DFT results

1. Cu(111) (clean surface), surface Cu atom (bonded to 9 Cu, and to Cl of the adsorbate; level with the adsorbate-free surface's top heavy atom; one of 4 alike) beside intact adsorbed WCl5, adsorbed at an areal density of 1.14/nm²: r2SCAN on r2SCAN+rVV10 geometries (remark: may be in another magnetic state) Q_Bader of Cu (ground state) 0.11 e, Cu Bader charge (core-hole state, incl. hole charge) 0.61 e